First-principles data

C40 VSi2 in P6_222, #180, cell and coordinates from the r²SCAN meta-GGA by hybrid DFT (HSE06) → ρ₀λ product along a (constant mean free path approximation) 21.0 ×10⁻¹⁶ Ω m², (ρ₀λ)_c, constant mean free path 19.4 ×10⁻¹⁶ Ω m², ρλ (constant λ, from direction-averaged σ) 20.5 ×10⁻¹⁶ Ω m²
AlLu2Si2 in Immm, #71, r2SCAN-optimized geometry with lattice parameters a < b < c by hybrid DFT (HSE06) → ρ₀λ product along a (constant mean free path approximation) 18.1 ×10⁻¹⁶ Ω m², b-axis ρ₀λ figure of merit in the constant-mean-free-path approximation 10.0 ×10⁻¹⁶ Ω m², (ρ₀λ)_c, constant mean free path 25.5 ×10⁻¹⁶ Ω m², ρλ (constant λ, from direction-averaged σ) 15.4 ×10⁻¹⁶ Ω m²
TlLi2 in Cmcm, #63, r2SCAN-optimized geometry with lattice parameters a < c < b by hybrid DFT (HSE06) → ρ₀λ product along a (constant mean free path approximation) 15.1 ×10⁻¹⁶ Ω m², b-axis ρ₀λ figure of merit in the constant-mean-free-path approximation 20.0 ×10⁻¹⁶ Ω m², (ρ₀λ)_c, constant mean free path 11.3 ×10⁻¹⁶ Ω m², ρλ (constant λ, from direction-averaged σ) 14.7 ×10⁻¹⁶ Ω m²
ZnYGe in P6_3/mmc, #194, cell and coordinates from the r²SCAN meta-GGA by DFT (PBEsol) → ρ₀λ product along a (constant mean free path approximation) 29.4 ×10⁻¹⁶ Ω m², (ρ₀λ)_c, constant mean free path 50.1 ×10⁻¹⁶ Ω m², ρλ (constant λ, from direction-averaged σ) 34.1 ×10⁻¹⁶ Ω m²
Ta2LaLi2O7 in I4/mmm, #139, cell and coordinates from the r²SCAN meta-GGA by DFT (r2SCAN) → ρ₀λ product along a (constant mean free path approximation) 26.3 ×10⁻¹⁶ Ω m², (ρ₀λ)_c, constant mean free path 13700 ×10⁻¹⁶ Ω m², ρλ (constant λ, from direction-averaged σ) 39.5 ×10⁻¹⁶ Ω m²
Sn8Ba3Li4 in C2/m, #12, r2SCAN-relaxed structure, b < c < a by DFT (PBEsol) → ρλ (constant λ, from direction-averaged σ) 69.1 ×10⁻¹⁶ Ω m²
Ag2Sr in Imma, #74, r2SCAN-optimized geometry with lattice parameters a < b < c by DFT (r2SCAN) → ρ₀λ product along a (constant mean free path approximation) 15.7 ×10⁻¹⁶ Ω m², b-axis ρ₀λ figure of merit in the constant-mean-free-path approximation 23.0 ×10⁻¹⁶ Ω m², (ρ₀λ)_c, constant mean free path 18.5 ×10⁻¹⁶ Ω m², ρλ (constant λ, from direction-averaged σ) 18.6 ×10⁻¹⁶ Ω m²
Au3Zr in Pmmn, #59, r2SCAN-optimized geometry with lattice parameters a < c < b by hybrid DFT (HSE06) → ρ₀λ product along a (constant mean free path approximation) 17.8 ×10⁻¹⁶ Ω m², b-axis ρ₀λ figure of merit in the constant-mean-free-path approximation 9.52 ×10⁻¹⁶ Ω m², (ρ₀λ)_c, constant mean free path 20.6 ×10⁻¹⁶ Ω m², ρλ (constant λ, from direction-averaged σ) 14.3 ×10⁻¹⁶ Ω m²
Cu4Pd in P4_2/m, #84, cell and coordinates from the r²SCAN meta-GGA by LAK → ρ₀λ product along a (constant mean free path approximation) 10.4 ×10⁻¹⁶ Ω m², (ρ₀λ)_c, constant mean free path 8.57 ×10⁻¹⁶ Ω m², ρλ (constant λ, from direction-averaged σ) 9.71 ×10⁻¹⁶ Ω m²
Pt2PbO4 in P-1, #2, r2SCAN-optimized geometry with lattice parameters a < b < c by DFT (r2SCAN) → ρλ (constant λ, from direction-averaged σ) 28.5 ×10⁻¹⁶ Ω m²
β-Ni3Sb in Fm-3m, r2SCAN structure by DFT (r2SCAN) (remark: the lattice has imaginary phonons at 295 K in one or more functionals) → ρ₀λ product (constant mean free path approximation) 6.77 ×10⁻¹⁶ Ω m²
Zr5Sn3C in P63/mcm, r2SCAN structure by LAK → ρ₀λ product along a (constant mean free path approximation) 31.7 ×10⁻¹⁶ Ω m², (ρ₀λ)_c, constant mean free path 14.0 ×10⁻¹⁶ Ω m², ρλ (constant λ, from direction-averaged σ) 22.3 ×10⁻¹⁶ Ω m²
OsAl in Pm-3m, r2SCAN structure by LAK → ρ₀λ product (constant mean free path approximation) 5.66 ×10⁻¹⁶ Ω m²
Tl2PdSr in Cmcm, #63, r2SCAN-optimized geometry with lattice parameters a < c < b by DFT (PBEsol) → ρ₀λ product along a (constant mean free path approximation) 13.2 ×10⁻¹⁶ Ω m², b-axis ρ₀λ figure of merit in the constant-mean-free-path approximation 17.7 ×10⁻¹⁶ Ω m², (ρ₀λ)_c, constant mean free path 16.8 ×10⁻¹⁶ Ω m², ρλ (constant λ, from direction-averaged σ) 15.7 ×10⁻¹⁶ Ω m²
Ru2B3 in P6_3/mmc, #194 by DFT (r2SCAN) (remark: not checked against measurements) → ρ₀λ product along a (constant mean free path approximation) 13.1 ×10⁻¹⁶ Ω m², (ρ₀λ)_c, constant mean free path 19.5 ×10⁻¹⁶ Ω m², directionally averaged resistivity–mean free path product, constant-λ approximation 14.8 ×10⁻¹⁶ Ω m²
hexagonal RuScSi, cell and coordinates from the r²SCAN meta-GGA by DFT (r2SCAN) → ρ₀λ product along a (constant mean free path approximation) 198 ×10⁻¹⁶ Ω m², (ρ₀λ)_c, constant mean free path 13.6 ×10⁻¹⁶ Ω m², ρλ (constant λ, from direction-averaged σ) 35.8 ×10⁻¹⁶ Ω m²